Computed values

Task: estimate the r2SCAN meta-GGA result for Sr2NdCu2NbO8 (I4/mcm).
Answer: Cu–O nearest-neighbor distance 1.94 angstrom, Nb–O nearest-neighbor distance 1.95 angstrom, Nd–O nearest-neighbor distance 2.47 angstrom and Sr–O nearest-neighbor distance 2.73 angstrom